Computed values

- gaseous PtMe, name: methylplatinum: binary-encounter-Bethe (BEB) theory on G0W0 levels//ωB97X-D3(BJ) (remark: not checked against measurements) electron-impact ionization rate constant (Maxwellian EEDF, T_e = 2 eV) 7.9e-16 m³/s, electron-impact ionization rate constant (Maxwellian EEDF, T_e = 3 eV) 4.9e-15 m³/s, electron-impact ionization rate constant (Maxwellian EEDF, T_e = 5 eV) 2.5e-14 m³/s, electron-impact ionization rate constant (Maxwellian EEDF, T_e = 10 eV) 1e-13 m³/s
- gaseous SeCl(NHMe), name: chloro(methylamido)selenium: binary-encounter-Bethe (BEB) theory on G0W0 levels//ωB97X-D3(BJ) (remark: not checked against measurements) electron-impact ionization rate constant (Maxwellian EEDF, T_e = 2 eV) 4.9e-16 m³/s, electron-impact ionization rate constant (Maxwellian EEDF, T_e = 3 eV) 3.6e-15 m³/s, electron-impact ionization rate constant (Maxwellian EEDF, T_e = 5 eV) 2.1e-14 m³/s, electron-impact ionization rate constant (Maxwellian EEDF, T_e = 10 eV) 1e-13 m³/s
- gaseous AlMe2(NHMe), name: dimethyl(methylamido)aluminium: binary-encounter-Bethe (BEB) theory on G0W0 levels//ωB97X-D3(BJ) (remark: not checked against measurements) electron-impact ionization rate constant (Maxwellian EEDF, T_e = 2 eV) 4.4e-16 m³/s, electron-impact ionization rate constant (Maxwellian EEDF, T_e = 3 eV) 3.5e-15 m³/s, electron-impact ionization rate constant (Maxwellian EEDF, T_e = 5 eV) 2.2e-14 m³/s, electron-impact ionization rate constant (Maxwellian EEDF, T_e = 10 eV) 1.1e-13 m³/s
- gaseous Fe(CO)3, name: tricarbonyliron: binary-encounter-Bethe (BEB) theory on Hartree-Fock orbitals with an ωB97M-V threshold (remark: not checked against measurements) electron-impact ionization rate constant (Maxwellian EEDF, T_e = 2 eV) 3e-16 m³/s, electron-impact ionization rate constant (Maxwellian EEDF, T_e = 3 eV) 1.8e-15 m³/s
- gaseous Ir(acac)3, name: tris(acetylacetonato)iridium: binary-encounter-Bethe (BEB) theory on G0W0 levels//ωB97X-D3(BJ) (remark: not checked against measurements) electron-impact ionization rate constant (Maxwellian EEDF, T_e = 2 eV) 2.6e-15 m³/s, electron-impact ionization rate constant (Maxwellian EEDF, T_e = 3 eV) 1.6e-14 m³/s, electron-impact ionization rate constant (Maxwellian EEDF, T_e = 5 eV) 8.6e-14 m³/s, electron-impact ionization rate constant (Maxwellian EEDF, T_e = 10 eV) 4.1e-13 m³/s
- gaseous ZnMe(GeH3), name: (germyl)(methyl)zinc: binary-encounter-Bethe (BEB) theory on G0W0 levels//ωB97X-D3(BJ) (remark: not checked against measurements) electron-impact ionization rate constant (Maxwellian EEDF, T_e = 2 eV) 4.1e-16 m³/s, electron-impact ionization rate constant (Maxwellian EEDF, T_e = 3 eV) 3.1e-15 m³/s, electron-impact ionization rate constant (Maxwellian EEDF, T_e = 5 eV) 1.9e-14 m³/s, electron-impact ionization rate constant (Maxwellian EEDF, T_e = 10 eV) 8.9e-14 m³/s
- gaseous Si(nPr)Cl, name: chloro(propyl)silicon: binary-encounter-Bethe (BEB) theory on G0W0 levels//ωB97X-D3(BJ) (remark: not checked against measurements) electron-impact ionization rate constant (Maxwellian EEDF, T_e = 2 eV) 5e-16 m³/s, electron-impact ionization rate constant (Maxwellian EEDF, T_e = 3 eV) 3.8e-15 m³/s, electron-impact ionization rate constant (Maxwellian EEDF, T_e = 5 eV) 2.4e-14 m³/s, electron-impact ionization rate constant (Maxwellian EEDF, T_e = 10 eV) 1.2e-13 m³/s
- gaseous SiBr2, name: dibromosilylene: binary-encounter-Bethe (BEB) theory on G0W0 levels//ωB97X-D3(BJ) (remark: not checked against measurements) electron-impact ionization rate constant (Maxwellian EEDF, T_e = 2 eV) 4.6e-16 m³/s, electron-impact ionization rate constant (Maxwellian EEDF, T_e = 3 eV) 3.7e-15 m³/s, electron-impact ionization rate constant (Maxwellian EEDF, T_e = 5 eV) 2.2e-14 m³/s, electron-impact ionization rate constant (Maxwellian EEDF, T_e = 10 eV) 1e-13 m³/s